Calculated properties

- adlayer of hfac on Ir(111), 1.61 nm² cell, hfac: hexafluoroacetylacetonate: RPBE//rev-vdW-DF2 (remark: not checked against measurements) mean energy of formation per adspecies at a surface density of 0.6 nm⁻², relative to H2O, CH4, HF and H2 gases 12.16 eV, mean energy of formation per adspecies at a surface density of 1.9 nm⁻², relative to H2O, CH4, HF and H2 gases 11.94 eV, mean energy of formation per adspecies at a surface density of 2.5 nm⁻², relative to H2O, CH4, HF and H2 gases 12.26 eV, mean energy of formation per adspecies at a surface density of 3.1 nm⁻², relative to H2O, CH4, HF and H2 gases 12.91 eV
- gas-phase ion-pair formation e⁻ + CH2NMe2 → NMe2⁺ + CH2⁻ + e⁻, parent molecule: dimethylaminomethyl radical: r2SCAN-D4//ωB97X-D3(BJ) (remark: not checked against measurements; a ground state's spin is unsure; the ion is taken intact, though it has a lower isomer) thermodynamic threshold energy at 0 K 11.90 eV
- alpha-aluminum(III) oxide (R-3c), point defect C_Al, charge +1, atom: O with 1 C at 1.30 Å and 1 Al at 2.01 Å, 1.3 Å from the defect: r²SCAN ground-state q_Bader(O) -1.38 e, shift in the QTAIM atomic charge of O from its value in the defect-free crystal 0.29 e
- free pair of neutral vanadium and iron atoms, lowest-energy state found, with respect to the isolated atoms: scalar-relativistic MP2 (remark: not checked against measurements; less sure, as one determinant describes the pair poorly; far from CCSD(T), as second order isn't enough) interaction energy at a separation of 1.3 Å 3.384 eV, interaction energy at a separation of 1.4 Å -5.741 eV, interaction energy at a separation of 1.5 Å -4.982 eV, interaction energy at a separation of 1.6 Å -7.406 eV
- reaction SiC* → C* + Si* on Si-terminated tetragonal WSi2(112): rev-vdW-DF2 (remark: the surface itself rearranges) C–Si distance in the transition state, breaking bond 2.82 Å, abs(ν_imag) at the TS, rigid slab 143 cm⁻¹, transition-state net Bader charge of the adsorbate -1.78 e, ZPE correction to E_a,fwd -0.02 eV
- gas-phase dissociative electron attachment e⁻ + Si(NMe2)3(OH) → Si(NMe2)3⁻ + OH: B2GP-PLYP-D3(BJ)//ωB97X-D3(BJ) (remark: not checked against measurements) thermodynamic threshold energy at 0 K 4.75 eV
- gas-phase dissociative ionization e⁻ + Hf(OMe)4(CO) → Hf(OMe)4⁺ + CO + 2 e⁻: B2GP-PLYP-D3(BJ)//ωB97X-D3(BJ) (remark: not checked against measurements) thermodynamic threshold energy at 0 K 9.29 eV
- bare monoclinic HfO2(-111), ligand transfer O* + SOCl2 → O-SOCl* + Cl*, which hands Cl to a top Hf atom (originally bonded to 6 O), 1.31 nm² cell: RPBE//r2SCAN+rVV10 (remark: not checked against measurements; a higher saddle may lie on the way; the ligand ends on another atom; the saddle covers only a later part of the step) energy barrier from the adsorbed state 0.13 eV, transition-state energy relative to the separated reactants 0.27 eV, overall energy barrier (largest energy rise from any state to any later state) 0.27 eV
- clean surface of InGaZnO4 in the amorphous phase, N atom (in C6H18N3Si; bonded to 2 C and Si, and to Zn of the surface) of reacted SiH(NMe2)3 (split into C6H18N3Si (on O and Zn) and H (on Ga)), surface coverage 0.86 nm⁻²: HSE06 ΔSCF on r2SCAN+rVV10 geometries (remark: not checked against measurements; one small patch, and a learned potential made the glass; other products may be lower) N 1s core-level shift (CLS) referenced to N with 2 C and one Si as bonded neighbors in the free tris(dimethylamino)silane (3DMAS) molecule 1.59 eV
- Cl-on-O substitution in a metal-insulator-metal stack (monoclinic HfO2(010), W(110) electrodes, 5.6 added O/nm²), 2.1 Å from the outermost electrode layer at interface 1, site with 2 Hf + 2 W nearest neighbours, areal density 9.4×10¹³ cm⁻²: r²SCAN (remark: one site in one model; the defect moves or rebonds away from this site; includes another atom's leaving its site; includes a wider rearrangement of the stack; only its sign was checked against measurements) ΔΦ_e, positive for increasing effective work function -0.25 eV
- the aqueous cleavage of the Si-O bond of SiH(OH)2-OSiH3 (a cluster model of hydrogen silsesquioxane) by F⁻, 3 further explicit waters, etchant at 1 mol/L, associative path: PBE0-D3(BJ)/SMD//B3LYP-D4 (remark: this method missed its lab check; the change with temperature is unreliable) log10 of the pseudo-first-order Eyring rate constant per bond in s⁻¹ at 80 °C and 1 mol/L etchant 3.5
- CH3CH(CH3)NCHCHNC(CH2)CH3 adsorbed on Ni-terminated δ-Ni2Si(100) (axes b < a < c): rev-vdW-DF2 (remark: this method missed its lab check) adsorption energy (negative values indicate binding) -3.07 eV, formation energy E_f with respect to gaseous CH4, NH3 and H2 6.55 eV
- α-AlF3(11-20), reaction Al* + 3 F* + 2 Al(CH3)3(g) → Al vacancy + 3 AlF(CH3)2(g) at a top Al atom (originally bonded to 5 F), 1.39 nm² cell: ωB97M-V//r2SCAN+rVV10 (remark: r2SCAN+rVV10 missed its lab check on which materials etch) energy of the overall reaction per atom removed 3.50 eV
- the gas-phase dissociative electron attachment e⁻ + CoOBr2 → CoOBr + Br⁻: PBE0-D3(BJ)//ωB97X-D3(BJ) (remark: not checked against measurements; the double hybrid and the other functionals disagree) thermodynamic threshold energy at 0 K -1.94 eV
- amorphous InZnO_x (In/Zn = 1/3), In atom (bonded to 5 O at 2.09 to 2.15 Å), undefected host, quenched structure no. 4: r²SCAN (remark: such values missed their lab check, which had only other elements; a learned potential made the glass) ¹¹⁵In nuclear quadrupole coupling constant (C_Q) 131 MHz, asymmetry parameter η of the electric field gradient tensor 0.52
- a-Si3N4 with 4.3 NH2/nm² and 4.3 NH/nm², reaction N-H* + Hf(NMe2)4 → N-Hf(NMe2)3* + HNMe2 (Hf(NMe2)4 = tetrakis(dimethylamido)hafnium) at a full inhibitor layer of hexafluoroacetylacetone (enol) (bound by Hhfac + NH2* → C5HO2F6* + NH3; 1.7 per nm²), 1.16 nm² supercell: rev-vdW-DF2//r2SCAN+rVV10 (remark: not checked against measurements; its edge-sharing tetrahedra may be unusually reactive; one patch of a glass that a learned potential made; the slab has a lower form) transition-state energy relative to the separated reactants 1.63 eV, reaction barrier from the adsorbed state 2.20 eV, increase in TS energy caused by the inhibitor, relative to the uninhibited surface, each at its best site 2.26 eV, energy of the separated products relative to the separated reactants 1.79 eV
- amorphous SiO2 of low density, one HCl molecule, at one cell's lowest site, centred 3.22 Å from the nearest atom of the undisturbed glass, closest contact H to O 1.97 Å: rev-vdW-DF2 on r2SCAN+rVV10 geometries (remark: not checked against measurements; the glass is a bond-switching model) dissolution energy (referenced to the free gas, negative if favorable) -0.41 eV
- interstitial oxygen in an amorphous Al2O3 stack between TiN(001) electrodes, 2.0 Å from the outermost atomic plane of the electrode at interface 2, 8.6×10¹³ cm⁻²: HSE (remark: one site in one model; includes a wider rearrangement of the stack; not checked against measurements) E_form (E_F = electrode Fermi level, μ referenced to molecular O2) -4.25 eV
- α-tin(II) oxide (P4/nmm), point defect B_O: r2SCAN+rVV10 (remark: this charge state isn't settled) Bader charge on B for defect charge state q = +2 0.57 e, Bader charge on B for defect charge state q = -1 -0.93 e
- graphite(0001) slab, one impact of a neutral 66 eV Ar atom, incident along the normal, on a line that passes 0.70 Å from C at the top and 0.72 Å from C at the top, slab at 0 K, at the moment of the greatest force on the projectile: r2SCAN molecular dynamics (remark: one trajectory, not a mean) instantaneous force on the projectile 46.4 eV/Å, separation between the projectile and its nearest C neighbour 1.34 Å, projectile depth below the topmost host atom (negative if above) -0.87 Å, E_kin of the projectile 31.87 eV
- one boron atom incorporated on the silicon sublattice of NiSi at 3.3 Å below the Ni/Si-terminated (010) face, unit cell with b < a < c: RPBE on rescaled rev-vdW-DF2 geometries (remark: the same calculation in rev-vdW-DF2 missed its lab check on pure metals) ΔE_sub (B from BH3(g) − 3/2 H2(g), Si to Si(s)) 0.42 eV, segregation energy relative to the equivalent site 5.0 Å below the surface (negative if this site is favored) 0.05 eV
- lone niobium atom on a free-standing one-layer 1H-MoS2 membrane with one missing S atom in the top face: HSE06+rVV10 on r2SCAN+rVV10 geometries (remark: not checked against measurements; from below, a trap on the path costs more to leave) penetration barrier from above, relative to the landing site 4.28 eV, through-sheet diffusion barrier from below, starting at the landing site 1.64 eV
- bare Ru(0001), reaction [C5H14NSi]* + Ti(NMe2)4 → NMe2* + [C5H14NSi]Ti(NMe2)3* (Ti(NMe2)4 = tetrakis(dimethylamido)titanium) at a full inhibitor layer of (dimethylamino)trimethylsilane (bound by SiMe3(NMe2) → SiC5H14N* + ½ H2; 1.9 per nm²), 1.57 nm² cell: r2SCAN+rVV10 (remark: not checked against measurements) reaction energy to the adsorbed products, relative to the separated reactants 0.10 eV
- monoclinic ZrO2 (P21/c), Nb on Zr's site, in its lowest form at each charge: HSE (remark: the supercell may bias an open shell's anisotropy; not checked against measurements) P_min (q = 0), lowest principal value of the elastic dipole tensor P_ij (P > 0 for expansion) -5.1 eV, intermediate principal elastic dipole component, charge 0 (sign convention: positive = expansive) -2.6 eV, largest eigenvalue of the defect force-dipole tensor at charge 0 (positive when the defect expands the lattice) -1.2 eV